Computed values

Calculations on the neutral N vacancy in Sr2PtNSb (P4/mmm, #123) (30-atom cell, from the pure elements) with HSE (remark: doubtful: it includes the strain energy of another functional's geometry) yield a formation energy of 2.06 eV.
With GGA-PBEsol, we obtain for a (100) film of YNiSiN (about 7 Å thick (on the ordered crystal's own axes), with Fe for the outermost Ni) a density of states within about 0.2 eV of the Fermi level of 0.563 states/eV per atom, a spin polarisation near the Fermi level of -13.14 % and a largest spin moment on one atom of 1.752 μB.
Calculations on La2ZnIn(110) (P4/mmm, #123) (5.3 Å film) with r2SCAN+SOC (remark: doubtful: the cells may differ in a second way, such as a distortion that only some of them made, so their differences needn't come from the stated change) yield a work function of 2.94 eV.
Calculations on CsTl3Cd2Ti2O8 (P-4, #81) with r²SCAN yield a volume of 18.6 Å³ per atom.
Calculations on HfNb2P (Cmcm, #63) with PET-OMat-S (machine-learned potential) (remark: without LO-TO splitting) yield a highest zone-center phonon of 385 cm⁻¹.
With GGA-PBEsol, we obtain for the (110) surface of MgZrPd2 (P4/mmm) (4.5 Å film) a work function of 3.74 eV.
With MACE-MPA-0 (machine-learned potential), we obtain for Ta2Co3Ni3Al4 (I4/mmm) a bulk modulus of 183 GPa.
With DFT-LDA, we obtain for a substitutional Au impurity at the Pd site (14-fold site) in Pd3B (Pnma, #62) (1 in 24) (remark: doubtful: it includes the strain energy of another functional's geometry) a substitution energy of 0.53 eV.